Simulation summary

Cl1 I1 (P2₁/c, No. 14) by rVV10 => volume per atom 37.3 Å3/atom
W2TiCr3 (Amm2) by r2SCAN+rVV10 => volume per atom 13.5 Å3/atom
Ga2 Pd2 Y1 Zn1 (P3̄m1, No. 164) by r2SCAN-L => volume per atom 17.7 Å3/atom
C4 Mo1 Si2 Ta1 (P3m1, No. 156), pressurized to 4 GPa by PET-OMAD-S (machine-learned potential) => volume per atom 11.6 Å3/atom
ScLiO2 (R-3m) by rigid-ion Morse (force field) => volume per atom 12.9 Å3/atom
Cu3VS3Se (R3m) by PET-MAD-S 1.6 (machine-learned potential) => volume per atom 20.2 Å3/atom
Pt1 Te5 (P2/m, No. 10) by r2SCAN meta-GGA => volume per atom 30.1 Å3/atom
In3 O2 (R3̄m, No. 166) by DFT (PBEsol) => volume per atom 17.8 Å3/atom